Simulation summary

| Crystal | Symmetry | Case | Method | Remark | Result |
|---|---|---|---|---|---|
| TiN(111), with a full layer of O in the places of the next N, and H on one O in three | - | reaction O-H* + Mo(NMe2)4 → O-Mo(NMe2)3* + HNMe2 (Mo(NMe2)4 = tetrakis(dimethylamido)molybdenum), 0.93 nm² cell | RPBE//r2SCAN+rVV10 | not checked against measurements | reaction energy (from the separated reactants to the separated products) 0.40 eV |
| fluorinated wurtzite ZnO(0001), with 5.6 bridging F per nm² | - | surface O atom (bonded to 4 Zn; 1.7 Å below the surface's top heavy atom; one of 6 alike) | HSE06 ΔSCF on r2SCAN+rVV10 geometries | its lab check passed, but had no case like this; the slab has an unscreened polarization field; the slab's own field lowers the top's lines by roughly 0.2 eV against the substrate's | core-level O 1s binding-energy shift (relative to the substrate's own line) 0.06 eV |
| amorphous InGaZnO_x (In/Ga/Zn molar ratio 1/3/2) | - | Ga atom (bonded to 5 O; 3.77 Å from the defect) at an O vacancy holding one H (charge -1; as H on metal; the missing O was bonded to 2 In, 1 Ga and 1 Zn; nearest metals In at 2.0 Å, In at 2.2 Å, Ga at 2.2 Å, Zn at 2.3 Å and Ga at 3.5 Å) | HSE06 on r2SCAN geometries | such values missed their lab check; a learned potential made the glass; metals trap two of the electrons, and in HSE06 such forms are almost never as stable as charge +1 | quadrupole coupling C_Q of ⁷¹Ga 23.5 MHz |
| dissociation of adsorbed MoN into adsorbed Mo and N on Mo(111) | - | - | optB88-vdW//rev-vdW-DF2 | the same calculation in rev-vdW-DF2 missed its lab check | activation barrier from the adsorbed reactant 0.78 eV |
| gaseous NFCl | - | name: chlorofluoronitrogen | ωB97M-V without VV10//ωB97X-D3(BJ) | - | dipole moment 0.86 D |
| HfO₂, polar orthorhombic phase (Pca21) | - | (111) film, +3% biaxial strain, single domain, axis 1 = long axis, axis 3 ∥ P (fluorite reference) | LDA | not checked against measurements | piezoelectric constant e33 -1.54 C/m²; piezoelectric constant e31 -2.55 C/m²; piezoelectric constant e32 -1.72 C/m²; piezoelectric constant e15 -0.42 C/m²; piezoelectric constant e24 0.78 C/m² |
| amorphous In-Ga-O with In:Ga = 2:1 | - | Ga atom (neighbours O at 1.89, 1.91, 2.02, 2.03, 2.10 and 2.23 Å; nearest metal Ga at 2.99 Å; 2.65 Å from the defect) at interstitial H (charge +1; as a hydroxyl; nearest metals Ga at 2.5 Å, Ga at 2.6 Å, Ga at 2.6 Å, In at 2.8 Å and In at 2.9 Å) | r2SCAN ΔSCF | not checked against measurements; a learned potential made the glass; without the cell's charged background, about 0.2 eV higher per unit of positive charge | core-level Ga 2p binding-energy shift (relative to its element's mean in the defect-free film) 0.26 eV |
| gaseous SnHBr2 | - | name: dibromohydridotin | CCSD(T)//ωB97X-D3(BJ) | not checked against measurements | vertical ionization energy 8.78 eV; adiabatic ionization energy 7.94 eV; vertical electron affinity 2.62 eV; adiabatic electron affinity 3.34 eV; anion vertical detachment energy 3.76 eV |
| monoclinic ZrO2 | P21/c | Rh on Zr's site, net spin 1 μB at charge -2 and 0 μB at charge -3 | HISS | one charge is never the lowest (negative U); this method missed its lab check | transition level above valence band (-2/-3) 4.86 eV; transition level below conduction band (-2/-3) 1.28 eV |
| acetic acid adsorbed on Si(100)-(2×1), with one NH2 and one H on each dimer, and every NH2 on the same side of the row | - | coverage 0.85 × 10¹⁴ cm⁻², molecular state | rev-vdW-DF2//r2SCAN+rVV10 | not checked against measurements; at best metastable, as a reacted form is lower in r2SCAN+rVV10 | adsorption energy (negative if bound) -0.70 eV |
| gaseous Si(NH2)(NMe2)2⁺ | - | singlet, cation of: amidobis(dimethylamido)silicon | ωB97X-D3(BJ) | - | Hirshfeld charge on the Si atom 0.65 e; Hirshfeld charge on the amido ligand 0.06 e; Hirshfeld charge on each dimethylamido ligand 0.14 e |
| InP(001) 2×2 surface under H coverage | - | reaction Ga(CH3)3(g) + H* → Ga(CH3)2* + CH4(g) (exchange with a surface group; the molecule's C atom bonds to the surface group's H atom, and the rest of the molecule stays on the surface) at a surface P atom, one hydrogen atom per dimer, 1.39 nm² surface cell | rev-vdW-DF2//r2SCAN+rVV10 | not checked against measurements | activation barrier (from the adsorbed state) 0.91 eV; transition-state energy (relative to the separated reactants) 0.09 eV; reverse barrier (from the adsorbed products) 1.27 eV |
| a-InGaZnO₄ obtained at a quenching rate of 270 K ps⁻¹ | - | O atom (neighbours Ga at 1.89 Å (which has 5 O), Zn at 2.20 Å (4 O), In at 2.20 Å (6 O), In at 2.21 Å (5 O), Zn at 2.47 Å (4 O); 2.78 Å from the defect) at an O vacancy holding one H (charge +1; as H on metal; the missing O was bonded to 2 In and 2 Zn; nearest metals Zn at 1.7 Å, Zn at 2.0 Å, In at 2.1 Å, In at 3.0 Å and In at 3.5 Å) | HSE06 ΔSCF on r2SCAN geometries | not checked against measurements; a learned potential made the glass; without the cell's charged background, about 0.2 eV higher per unit of positive charge | core-level O 1s binding-energy shift (relative to its element's mean in the defect-free film) 0.33 eV |
| NH adsorbed on Al/Ni-terminated NiAl(110) precovered with 10.7 O per nm² | - | 0.94 nm² cell | rev-vdW-DF2 | this method missed its lab check on clean surfaces; the surface itself rearranges; the layer rearranges into a higher form than its reference, and a lower one may exist | formation energy (against NH3(g) and H2(g)) -0.17 eV; change in adsorption energy from the clean surface (positive if weaker) 0.15 eV |
| one excess Mo atom in amorphous Si-rich silicon nitride (SiN) hydrogenated to 13 at.% H | - | q = +2, EF = Eg/2 above the VBM, average of the lowest-energy sites of all cells | HSE06 on r2SCAN geometries | not checked against measurements; the glass is a bond-switching model | solution energy (against a free Mo atom) -1.81 eV |
| reaction TiI* → Ti* + I* on Si/Ti-terminated C54-TiSi2(131) (axes a < b < c) | - | - | RPBE//rev-vdW-DF2 | - | activation barrier from the adsorbed reactant 0.69 eV |
| gas-phase reaction Zr(MeCp)Et3 → Zr(MeCp)Et2 + Et | - | - | a collision-limit estimate on r2SCAN-D4//PBE0-D3(BJ) | not checked against measurements | log10 of an upper bound on the high-pressure rate constant in s⁻¹ (200 °C) -6.3; log10 of an upper bound on the high-pressure rate constant in s⁻¹ (300 °C) -1.7; log10 of an upper bound on the high-pressure rate constant in s⁻¹ (400 °C) 1.5 |
| ion-pair production in the gas phase (e + MoH(CO) → CO⁺ + MoH⁻ + e) | - | - | r2SCAN-D4//ωB97X-D3(BJ) | not checked against measurements; a ground state's spin is unsure | thermochemical threshold energy at 0 K 14.51 eV |
| alpha-quartz SiO₂ | - | interstitial copper (Cuᵢ), charge +2, spin 1/2, about C1 symmetry, nucleus: Si with 4 O at 1.57 to 1.69 Å, 2.76 Å from the atom with the most spin, the higher in isotropic coupling's size of 2 such | r2SCAN on HSE06 geometries | the isotropic part lacks core polarization | isotropic ²⁹Si hyperfine coupling a 5.32 MHz; axial ²⁹Si hyperfine coupling b (A∥ = a + 2b) -0.45 MHz |
| aqueous [Mn(C3H4N2)(OH)(H2O)4]⁺ | - | distorted octahedral, sextet, ligand bound by 1 ring N, protonated at ring N; ligand, in any protonation state: imidazole | B3LYP-D4/C-PCM with no outer waters | - | highest harmonic wavenumber 3833 cm-1 |
| CH3C(CH3)OH adsorbed on Cu(111) | - | - | rev-vdW-DF2 | - | shortest bond from adsorbate C to surface Cu 2.06 Å; shortest bond from adsorbate O to surface Cu 2.22 Å; C-C bond length within the adsorbate 1.52 Å; C-O bond length within the adsorbate 1.47 Å |
| gaseous MoO(OSi(CH3)(OSiH3)2)F3 | - | - | ωB97X-D3(BJ) | - | dipole moment 4.00 D |
| amorphous InGaZnO_x (In/Ga/Zn molar ratio 1/3/6) | - | O atom (bonded to 1 Ga and 3 Zn; 2.99 Å from the defect) at interstitial H (charge -1; as H on metal; nearest metals Zn at 1.7 Å, In at 1.9 Å, Zn at 2.8 Å, Zn at 2.9 Å and Zn at 3.2 Å) | r²SCAN | not checked against measurements; a learned potential made the glass; usually not the lowest form at this charge; without the cell's charged background, about 0.2 eV higher per unit of positive charge; with the core hole its sign may differ | initial-state O 1s binding-energy shift (relative to its element's mean in the defect-free film) -0.50 eV; initial-state O 1s binding-energy shift (relative to the same atom without the defect) -0.30 eV |
| F⁻-induced Si–N bond scission in the SiCN model cluster Si(OH)₃-NHSi(CH₃)₃ in water | - | 3 additional explicit waters, etchant concentration 1 mol/L, associative mechanism, alternative to the lowest-energy path located | LC-ωPBE-D3(BJ)/SMD//B3LYP-D4 | this method missed its lab check; ωB97M-V's Si-N barriers are far below those from measured etch rates | Gibbs energy barrier at 25 °C (largest rise from the reactants or any minimum reached first) 84.4 kJ/mol |
| α-In2Se3-type monolayer of In2Se3 at the transition state of uniform reversal with its dipole opposite to the polar form's | - | the polar form is taken with its fourfold metal below and sixfold above, in an applied vertical field D/ε0, positive upward, atoms held fixed | LDA | not checked against measurements | energy relative to its polar form at -2 V/nm 71.86 meV per 5-atom cell; energy relative to its polar form at -1 V/nm 54.81 meV per 5-atom cell; energy relative to its polar form at -0.4 V/nm 44.62 meV per 5-atom cell; energy relative to its polar form at 0 V/nm 37.84 meV per 5-atom cell; energy relative to its polar form at 0.4 V/nm 31.08 meV per 5-atom cell; energy relative to its polar form at 1 V/nm 20.97 meV per 5-atom cell |
| interstitial B in a stack of amorphous SiO₂ between Mo(110) electrodes with 1.8 more O per nm² | - | separation of 1.7 Å from the electrode's top atomic plane facing interface 1, areal concentration 8.9×10¹³ cm⁻² | GGA-PBEsol | one site in one model; includes a wider rearrangement of the stack; another form of the defect shifts it differently; only its sign was checked against measurements | shift of the electron barrier (positive if the effective work function rises) -0.24 eV |
| AlH(CH₃)₂Cl* → AlH(CH₃)₂* + Cl* on the Al-terminated θ-CuAl₂(001) surface | - | - | harmonic transition-state theory on RPBE//rev-vdW-DF2 | - | log10 of the backward rate constant in s⁻¹ (300 °C, per site at unit coverages) 10.1 |
| amorphous In-Ga oxide (In:Ga = 1:2) | - | In atom (neighbours O at 2.08, 2.10, 2.13 and 2.20 Å; nearest metal Ga at 3.16 Å; 2.15 Å from the defect) at an O vacancy (charge +1; the missing O was bonded to 1 In and 2 Ga; nearest metals Ga at 1.7 Å, In at 2.1 Å, Ga at 2.5 Å, In at 3.1 Å and Ga at 3.6 Å) | HSE06 on r2SCAN geometries | not checked against measurements; a learned potential made the glass; this method's Ga and In couplings were 30 to 70% too small in two measured radicals; the isotropic part lacks core polarization; this form is never the stable one in HSE06 | isotropic ¹¹⁵In hyperfine coupling 1467 MHz; principal ¹¹⁵In hyperfine value (smallest in size) 1411 MHz; principal ¹¹⁵In hyperfine value (middle in size) 1413 MHz; principal ¹¹⁵In hyperfine value (largest in size) 1578 MHz |
| *CH₂C(O)CHC(CH₂)O → *CH₂C(O)CHC(CH)O + *H over Ru(0001) | - | - | harmonic transition-state theory on RPBE//rev-vdW-DF2 | - | log10 of the forward rate constant in s⁻¹ (200 °C) 2.9; log10 of the forward rate constant in s⁻¹ (300 °C) 4.7; log10 of the forward rate constant in s⁻¹ (400 °C) 6.0; log10 of the backward rate constant in s⁻¹ (300 °C, per site at unit coverages) 8.4 |
| Ge(100)-(2×1), with one OH and one H on each dimer, and every OH on the same side of the row | - | band of the antisymmetric C-H stretch of CH2 bonded to C and N (2 modes per cell) at the reacting site after the step O-H* + Hf(NEtMe)4 → O-Hf(NEtMe)3* + HNEtMe, 1.3 nm² cell | GGA-PBEsol | the product may have lower forms | mean length of the stretching bonds 1.115 Å |
| a-Si₃N₄ surface bearing 4.3 NH₂ groups and 4.3 NH groups per nm² | - | reaction N-H* + Ru(EtCp)(dmpd) → N-Ru(EtCp)* + Hdmpd (Ru(EtCp)(dmpd) = (2,4-dimethylpentadienyl)(ethylcyclopentadienyl)ruthenium) at a full inhibitor layer of acetic acid (bound by AcOH + NH2* → C2H3O2* + NH3; 4.3 per nm²), 10 Pa gas pressure, 1.16 nm² cell | transition-state theory on ωB97M-V//r2SCAN+rVV10 | not checked against measurements; from a constrained structure, not a true saddle; its edge-sharing tetrahedra may be unusually reactive; one patch of a glass that a learned potential made; the slab has a lower form; with estimated vibrations | Arrhenius activation energy of the reaction from the adsorbed state (250 °C) 2.90 eV; log10 of the rate constant of the reaction from the adsorbed state in s⁻¹ (250 °C) -13.6; log10 of the reverse rate constant in s⁻¹ (250 °C) 0.6; log10 of the reaction probability per collision (250 °C) -22.9 |
| the aqueous cleavage of the Si-N bond of Si(OH)3-NH2 (a cluster model of silicon nitride) by water (helped by acetic acid) | - | 3 further explicit waters, etchant at 1 mol/L, associative path | ωB97M-V/SMD//B3LYP-D4 | this method missed its lab check | Gibbs energy of the reactant complex relative to the separated reactants (25 °C) 5.3 kJ/mol; Gibbs energy of the first transition state relative to the separated reactants (Si-O forms and H transfer, 25 °C) 17.6 kJ/mol; Gibbs energy of the intermediate relative to the separated reactants (adduct, 25 °C) -12.0 kJ/mol; Gibbs energy of the second transition state relative to the separated reactants (Si-N breaks, 25 °C) 0.1 kJ/mol; Gibbs energy of the product complex relative to the separated reactants (25 °C) -54.5 kJ/mol |